First-principles data

With r²SCAN, we obtain for Ru-for-Si substitution at the (110) twin interface in MnP-type NiSi (solute at its minimum-energy site, area per solute 0.68 nm²) a shortest Ru-Si distance from the solute of 2.30 Å, a shortest Ru-Ni distance from the solute of 2.52 Å, a Bader charge of the Ru solute of -0.53 e and a Voronoi volume of the Ru solute of 12.5 Å³.
With r²SCAN, we obtain for Ru substituting for Si at the Σ11 (113)[1-10] symmetric tilt grain boundary in fluorite CoSi2 (most stable site, one solute atom per 0.94 nm²) a shortest Ru-Si distance from the solute of 2.40 Å, a shortest Ru-Co distance from the solute of 2.69 Å, a Bader charge of the Ru solute of -0.82 e, a Hirshfeld magnetic moment of the Ru solute of 0.00 μB and a Voronoi volume of the Ru solute of 12.8 Å³.